[PET-OMat-S+D3(BJ) (machine-learned potential)] ordered CuBS0.5Se1.5 (P1): E_form = -0.18 eV per atom
[PBEsol] MgFePdPt (Pmm2): E_form = -0.38 eV per atom
[WC] Sc3O (P6322) (remark: doubtful: it includes the strain energy of another functional's geometry): E_form = -1.57 eV per atom
[r2SCAN] VYNO (P4/mmm): E_form = -2.11 eV per atom
[HSE06] CdCu2SiTe4 (Aem2): E_form = -0.29 eV per atom
[PBEsol] In3Cu (P3m1): E_form = 0.10 eV per atom
[r2SCAN] Mg2SrTe3 (P-3m1): E_form = -1.30 eV per atom
[WC] Ba2SnOS3 (Immm): E_form = -1.66 eV per atom
[LDA] Mn2VGe (P4/mmm) (remark: doubtful: it includes the strain energy of another functional's geometry): E_form = -0.26 eV per atom
[LDA] WSSe (P3m1), P3m1 order with 13% unlike pairs (remark: doubtful: it includes the strain energy of another functional's geometry): E_form = -0.81 eV per atom
[LDA] Al4CuNiCo2 (Amm2) (remark: doubtful: it includes the strain energy of another functional's geometry): E_form = -0.57 eV per atom
[r2SCAN] MgZnPb2P4O16 (C2/m): E_form = -2.12 eV per atom